DFT results

At the PBEsol ΔSCF on r2SCAN+rVV10 geometries level, a surface Ta atom (bonded to 10 Ta, and to F and S of the adsorbate; level with the adsorbate-free surface's top heavy atom; one of 2 alike) beside reacted SF6 (split into FS (on Ta) and 5 × F (on Ta)) on bare Ta(110) (coverage 0.81 per nm²) (remark: its lab check passed, but had no case like this; other products may be lower) shows a core-level Ta 4f7/2 binding energy (from the Fermi level, calibrated to one measured line) of 22.20 eV and a core-level Ta 4f7/2 binding-energy shift (relative to the substrate's own line) of 0.63 eV. According to PBEsol ΔSCF on r2SCAN+rVV10 geometries, a surface Ta atom (bonded to 5 N, and to S of the adsorbate; 0.7 Å below the adsorbate-free surface's top heavy atom) beside intact adsorbed thiophene on bare cubic TaN(100), distorted (coverage 0.65 per nm²) (remark: its lab check passed, but had no case like this; the thin slab distorts; the surface is metastable, as it has a lower form; the slab is probably too thin, so it may be 0.4 eV off; its calibration, in a metal, may not carry over) has a core-level Ta 4f7/2 binding energy (from the Fermi level, calibrated to one measured line) of 23.71 eV. According to PBEsol ΔSCF on r2SCAN+rVV10 geometries, a surface Ta atom (bonded to 5 O, and to O of the adsorbate; 3.8 Å below the adsorbate-free surface's top heavy atom) beside intact adsorbed MeOH on Ta2O5 (amorphous, 4.7 surface OH per nm²) (areal coverage of 0.79 per square nanometer) (remark: its lab check passed, but had no case like this; one small patch, and a learned potential made the glass; the surface is metastable, as it has a lower form; its calibration, in a metal, may not carry over; less sure for a transition metal in a compound) has a core-level Ta 4f7/2 binding energy (from the vacuum level of the adsorbate-free surface, calibrated to one measured line) of 30.28 eV. According to RPBE ΔSCF on r2SCAN+rVV10 geometries, a Ta atom (bonded to 5 N) of intact adsorbed Ta(NMe2)5 on bare, unpassivated (001) surface of the C54 polymorph of TiSi2 (areal coverage of 0.64 per square nanometer) (remark: its lab check passed, but had no case like this; the thin slab distorts; the surface is metastable, as it has a lower form; its calibration, in a metal, may not carry over; at best metastable, as a reacted form is lower; a charge-transfer final state, so the main line may lie higher; less sure for a transition metal in a compound) has a core-level Ta 4f7/2 binding energy (from the Fermi level, calibrated to one measured line) of 24.65 eV.